Calculated properties

HfNiSi2 (Pmn21) by PET-OMat-S (machine-learned potential) => wavenumber of the lowest-lying optical phonon at the Brillouin zone centre (negative if imaginary) 78.78 cm-1
rock-salt strontium selenide, under biaxial strain of +2% in the (001) plane by DFT-PBEsol => wavenumber of the lowest-lying optical phonon at the Brillouin zone centre (negative if imaginary) 117.3 cm-1, average ε∞ 5.320, direction-averaged n(0) 2.306, ne − no 0.011; vs experimental value: unstrained SrSe (Fm-3m): refractive index = 2.22 (at 589 nm); unstrained SrSe (rock-salt, Fm-3m): electronic permittivity = 4.9
trigonal C2Si (P3m1), -3.6% (0001) biaxial strain, out-of-plane dimension fixed by CHGNet 0.3.0 (machine-learned potential) => wavenumber of the lowest-lying optical phonon at the Brillouin zone centre (negative if imaginary) 199.9 cm-1
Bi2SSeTe, ultrathin sheet, under an in-plane biaxial strain of -0.75% by DFT-r2SCAN => wavenumber of the lowest-lying optical phonon at the Brillouin zone centre (negative if imaginary) 40.48 cm-1
orthorhombic Ba2ZrTiO6 (Amm2), under biaxial strain of +2% in the (100) plane by r²SCAN+rVV10 => wavenumber of the lowest-lying optical phonon at the Brillouin zone centre (negative if imaginary) 86.24 cm-1
rhombohedral B6Sb (R-3m) by PET-OMAD-S (machine-learned potential) => wavenumber of the lowest-lying optical phonon at the Brillouin zone centre (negative if imaginary) 159.9 cm-1
rhombohedral Pb3ZnS4 (R-3m) by PET-OMat-S (machine-learned potential) => wavenumber of the lowest-lying optical phonon at the Brillouin zone centre (negative if imaginary) -49.39 cm-1
hexagonal lead telluride (P63/mmc) by CHGNet 0.3.0 (machine-learned potential) => wavenumber of the lowest-lying optical phonon at the Brillouin zone centre (negative if imaginary) 17.42 cm-1
tetragonal lead indium niobate (P4/mmm) by PET-MAD-S 1.6 (machine-learned potential) => wavenumber of the lowest-lying optical phonon at the Brillouin zone centre (negative if imaginary) -223.7 cm-1
rhombohedral NaInF4 (R-3m) by SevenNet-0 (machine-learned potential) => wavenumber of the lowest-lying optical phonon at the Brillouin zone centre (negative if imaginary) 106.0 cm-1
tetragonal PdPtNi6 (P4/mmm) by PET-OMat-S (machine-learned potential) => wavenumber of the lowest-lying optical phonon at the Brillouin zone centre (negative if imaginary) 107.4 cm-1
wurtzite indium antimonide (P63mc), under biaxial strain of -0.5% in the (0001) plane by DFT (LDA) => wavenumber of the lowest-lying optical phonon at the Brillouin zone centre (negative if imaginary) 28.43 cm-1
rhombohedral YInN2 (R-3m) by PET-OMat-S (machine-learned potential) => wavenumber of the lowest-lying optical phonon at the Brillouin zone centre (negative if imaginary) 106.1 cm-1
tetragonal Ba2SnZrO6 (P4/mmm) by MACE-MPA-0 (machine-learned potential) => wavenumber of the lowest-lying optical phonon at the Brillouin zone centre (negative if imaginary) 79.59 cm-1
BaB6 (Pm-3m), +3% biaxial strain in the (111) plane, other dimensions held by revPBE+D3(BJ) => wavenumber of the lowest-lying optical phonon at the Brillouin zone centre (negative if imaginary) 168.4 cm-1
trigonal Zn5HgSe2Te4 (P3m1) by PET-MAD-S 1.6 (machine-learned potential) => wavenumber of the lowest-lying optical phonon at the Brillouin zone centre (negative if imaginary) 21.78 cm-1